Calculations on As2SeTe2 (C2/m, monoclinic) with PET-OMat-S+D3(BJ) (machine-learned potential) yield a min. optical phonon freq. at Γ (imag. as negative) of 39.50 1/cm.